Task: estimate the r²SCAN+rVV10 result for the etch step (*Ge)2(*GeH)Ge(SH) + HBr(g) → (*Ge)2(*GeH)GeBr + H2S(g) (HBr replacing SH) on Ge(100)-(2×1) fully covered by SH–Ge–Ge–H dimers, all oriented the same way within the row (at the Ge that loses its 2.27 Å bond, starting from S at 2.27 Å and Ge at 2.45, 2.46, 2.51 Å, 1.28 nm² surface cell) (remark: its k-points omit Γ, so the gap may be too wide).
Answer: lowest unoccupied energy level of the slab relative to vacuum after the reaction step and removal of any gaseous product -4.09 eV

Task: estimate the r²SCAN+rVV10 result for the band of the bend of NH bonded to Al and Hf (mixed with the Al-N stretch of NH2 bonded to Al; the higher in wavenumber of 2 such; one mode per cell) at the reacting site after the step N-H* + N-Hf(NH2)3* → (N)2Hf(NH2)2* + NH3 (earlier: HfCl4 binds at N-H and loses Cl as HCl, then NH3 replaces the grafted group's Cl with NH2, releasing HCl (three times)) on AlN(10-10) passivated with one NH2 group on every outermost Al and one H atom on every outermost N (0.9 nm² surface cell) (remark: the product may have lower forms).
Answer: proportion of the band due to the named motion 27 %

Task: estimate the r²SCAN on r²SCAN+rVV10 geometries result for a C atom (in C4H13N2OSn; bonded to 3 H and N; one of 4 alike) of the adsorbed product of the step O-Sn(NMe2)3* + H2O → O-Sn(NMe2)2(OH)* + HNMe2 (earlier: Sn(NMe2)4 binds at O-H and loses NMe2 as HNMe2) on hydroxylated (010) surface of β-Ga2O3 with OH densities of 5.8 nm⁻² (terminal) and 5.8 nm⁻² (bridging) (at a coverage of 0.73/nm²) (remark: the product may have lower forms).
Answer: ground-state QTAIM charge of C 0.37 e, final-state partial charge on C from Bader analysis, including the charge of the core hole -0.74 e, increase in the adsorbate's Bader electron population with the core hole (an overestimate of the charge transfer) 0.17 and initial-state C 1s CLS range over like atoms (max − min) 0.14 eV

Task: estimate the r²SCAN+rVV10 on rescaled rev-vdW-DF2 geometries result for one Si solute atom at a substitutional site 3.4 Å under the FM Ni(100) surface (remark: the same calculation in rev-vdW-DF2 missed its lab check on pure metals).
Answer: Si_Ni defect formation energy (μ_Si from solid Si, μ_Ni from ferromagnetic bulk Ni) -1.49 eV and segregation energy E_seg with respect to the same type of site at a depth of 5.2 Å (negative if this site is favoured) 0.07 eV

Task: estimate the r²SCAN+rVV10 on rev-vdW-DF2 geometries result for an ordered monolayer of the phosphonic acid C4H11O3P (R-PO(OH)2 → RPO3H* + ½ H2, R = butyl) on bare Re(0001) (remark: this kind of calculation missed its lab check).
Answer: SAM packing density with the lowest energy per adsorbate (3.81 vs 4.36 vs 5.08) 5.08 molecules/nm²

Task: estimate the PBEsol ΔSCF on r²SCAN+rVV10 geometries result for a C atom (in CH3; bonded to 3 H, and to 3 Mo of the surface) of reacted ZnMe2 (split into CH3Zn (on Mo) and CH3 (on Mo)) on clean (110) surface of molybdenum (at a coverage of 0.89/nm²) (remark: not checked against measurements; other products may be lower).
Answer: ΔBE(C 1s) + Φ(adsorbate-free surface), relative to C coordinated to 3 H and one Zn in gaseous ZnMe2 -0.66 eV

Task: estimate the HSE06 on r²SCAN geometries result for an O atom (bonded to 1 In and 3 Zn at 1.90 to 2.14 Å) in a-InZnO (In:Zn = 1:1) (non-defective cell, melt-quench realization 6) (remark: such values missed their lab check; a learned potential made the glass).
Answer: C_Q (e²qQ/h) of ¹⁷O -1.82 MHz

Task: estimate the harmonic transition-state theory on r²SCAN+rVV10//rev-vdW-DF2 result for the surface reaction cyclo[CCH2CHCHCHCH2CH2CH]ad → cyclo[CCHCH2CH2CHCHCHCH]ad + Had on Al/Cu-terminated θ-CuAl2(101) (remark: the same calculation in rev-vdW-DF2 missed its lab check on barriers).
Answer: log10 of the forward rate constant in s⁻¹ at 200 °C 1.7, log10 of the forward rate constant in s⁻¹ at 300 °C 3.7, log10 of the forward rate constant in s⁻¹ at 400 °C 5.1 and log10(k_rev/s⁻¹) at 300 °C, per site at unit coverages 4.3

Task: estimate the optB86b-vdW result for a bilayer of GaSe-type GaInS2 (S-In-Ga-S from the bottom) on ZrS2 in AbC AbbA stacking (stacking written from the bottom layer up, anion sites capitalized, lattice mismatch fully accommodated by strain) (remark: not checked against measurements).
Answer: van der Waals gap (distance between facing atomic planes) 2.944 Å, electrostatic potential step Δφ across the slab (vacuum above minus below) 394.6 mV, interlayer shear frequency ωS in the rigid-layer model 18.0 cm^-1 and layer-breathing phonon frequency with the layers treated as rigid 34.2 cm^-1

Q: What does r2SCAN give for amorphous TiB2 with one added Bi atom (initial guess: largest voids, structure relaxed, mean across sites) (remark: a learned potential made the glass)?
A: The QTAIM charge of Bi at the saddle point of the hop with the smallest migration barrier is 0.07 e, the Bader volume of Bi at the transition state of the easiest hop is 21.9 Å3, the on-site magnetic moment of bismuth at the saddle point of the lowest-activation-energy hop is 0 μ_B and the shortest interatomic distance to Bi at the saddle point of the minimum-barrier jump is 2.28 Å.

Q: What does LAK on r²SCAN geometries give for an O atom (bonded to 4 In; 3.07 Å from the defect) at an O vacancy holding one H (charge -1; as H on metal; the missing O was bonded to 2 In and 1 Ga; nearest metals In at 1.6 Å, Ga at 1.8 Å, In at 2.2 Å, In at 3.5 Å and In at 3.5 Å) in a-InGaO (In:Ga = 2:1) (remark: such values missed their lab check; a learned potential made the glass; it may ionize in a larger cell; metals trap two of the electrons, and in HSE06 such forms are almost never as stable as charge +1)?
A: The C_Q (e²qQ/h) of ¹⁷O is 2.74 MHz.

Task: estimate the PBEsol result for randomly placed Cr atoms on Ti sites in titanium silicide TiSi2 (Fddd, orthorhombic) (c = 2.9/100 per lattice site, or 9% relative to Ti sites only).
Answer: r.m.s. atomic displacement √⟨u²⟩ relative to the lattice sites 0.03 Å and largest principal strain against the perfect crystal at equal volume, in any cell, uncertain by up to 2 points 0.2 %

Q: What does BEEF-vdW on rev-vdW-DF2 geometries give for an ordered monolayer of the carboxylic acid C11H5F17O2 (R-COOH → RCOO* + ½ H2, R = 1H,1H,2H,2H-perfluorodecyl) on (111) face of bare platinum (molecular coverage 3 nm⁻², 1 per periodic cell) (remark: not checked against measurements)?
A: The energy of reaction per attached molecule starting from the unfunctionalised substrate and the gas (negative if downhill) is -0.74 eV and the Φ_bare is 5.92 eV.

Q: What does r²SCAN on HSE06 geometries give for the nitrogen-nitrogen pair (N_{O}–N_{O}) in Si2N2O (Cmc2_1, orthorhombic) (charge +1, spin 1/2, about Cs symmetry, nucleus: Si with 1 O at 1.62 Å and 3 N at 1.72 to 1.75 Å, 5.59 Å from the atom with the most spin, mean of 2 alike) (remark: the isotropic part lacks core polarization)?
A: The ²⁹Si isotropic hyperfine coupling constant is -1.94 MHz and the anisotropic ²⁹Si hyperfine constant b (A∥ = a + 2b) is -0.22 MHz.

Q: What does HSE06 give for interstitial H near the interface of SiO2 with the ±c faces of 4H-SiC (3.1 Å deep in amorphous SiO2, counted from interface 2 (C face (000-1) of 4H-SiC), coordinated by 1 O at charge +1, by 1 O at charge -1) (remark: one site in one model; shallow levels aren't counted; its rebonding leaves an atom further out short of a bond; the H stays a proton, with its electrons on the stack's own atoms)?
A: The thermodynamically stable charge state with EF at the 4H-SiC valence band maximum is 1 e and the stable charge state for EF at the 4H-SiC conduction band minimum is -1 e.

Task: estimate the PBEsol on rescaled r²SCAN geometries result for N trapped at a vacancy of C in titanium carbide TiC (Fm-3m, cubic) (C vacancy creation plus N insertion beside 6 Ti, chemical potentials set by N2 gas and pure carbon) (remark: not checked against measurements).
Answer: dissolution energy neglecting zero-point vibrations -2.35 eV and solution energy E_sol with r²SCAN ZPE -2.33 eV

Task: estimate the rev-vdW-DF2 result for NO* → N* + O* on Si/Ti-terminated Ti5Si3(0001) (remark: not checked against measurements; the program warned about an electronic state; an adsorbed atom has sunk below the surface).
Answer: reaction energy E_rxn, non-interacting separate adsorbates -6.46 eV

Task: estimate the PBEsol result for Sn substituting for Al at the Σ5 (310)[001] symmetric tilt grain boundary in CsCl-type RhAl (one solute atom per 0.84 nm²) (remark: not checked against measurements).
Answer: min E_seg vs. substitutional solute in bulk RhAl (E_seg < 0: segregation favored) -1.49 eV

Task: estimate the r2SCAN result for the Cu-N pair (Cu on Ru's site and interstitial N) in Ru (P63/mmc) (96-site supercell, 3.32 Å apart, sharing 3 host neighbours, N beside 6 Ru).
Answer: closest N-Ru contact 2.00 Å

Q: What does rev-vdW-DF2 give for Mo(NH2)(CO)5* → Mo(NH2)(CO)4* + CO* on the Mo/N-terminated β-Mo2N(001) surface (remark: this method missed its lab check; only an estimate, as no saddle converged)?
A: The activation barrier relative to the adsorbed reactant is 0.08 eV.

Task: estimate the ωB97M-V/SMD//B3LYP-D4 result for aqueous Si-Si bond cleavage of SiH2-Si by water with H3PO4 assisting, ten-atom silicon cage capped with H, edge site, as on the (100) face (cluster model) (plus 3 explicit H2O, etchant conc. 1 M, proceeding directly with no adduct on a path other than the lowest found) (remark: this method missed its lab check).
Answer: Gibbs free energy barrier at 25 °C (largest rise from the reactants or any preceding minimum) 130.4 kJ/mol

Task: estimate the r²SCAN on HSE06 geometries result for Si on Hf's site next to Y on Hf's site in HfSiO4 (I41/amd) (charge 0, spin 1/2, about Cs symmetry, nucleus: O with 1 Si at 1.61 Å and 2 Hf at 2.12 to 2.27 Å, 2.7 Å from the atom with the most spin, mean of 2 alike) (remark: a lower, rearranged state exists; in a test radical the isotropic part was over 25% off the all-electron value).
Answer: ¹⁷O A_iso -2.82 MHz and uniaxial hyperfine constant b of the oxygen-17 nucleus (A∥ = a + 2b) -6.59 MHz

Task: estimate the HSE06 on r²SCAN geometries result for an In atom (bonded to 6 O; 3.59 Å from the defect) at an O vacancy (charge +2; the missing O was bonded to 3 In; nearest metals In at 2.5 Å, In at 2.6 Å, In at 2.9 Å, Ga at 3.1 Å and In at 3.2 Å) in amorphous In-Ga oxide (In:Ga = 3:1) (remark: such values missed their lab check, which had only other elements; a learned potential made the glass; includes a lasting rearrangement of the glass).
Answer: ¹¹⁵In quadrupolar coupling constant C_Q -145 MHz

Task: estimate the HSE06 on r²SCAN geometries result for an In atom (bonded to 5 O; 3.71 Å from the defect) at an O vacancy (charge +2; the missing O was bonded to 3 In; nearest metals In at 2.3 Å, In at 2.4 Å, In at 2.5 Å, Zn at 3.2 Å and In at 3.4 Å) in amorphous In-Ga-Zn-O (In:Ga:Zn = 2:1:2) (remark: such values missed their lab check, which had only other elements; a learned potential made the glass; includes a lasting rearrangement of the glass).
Answer: ¹¹⁵In quadrupolar coupling constant C_Q -163 MHz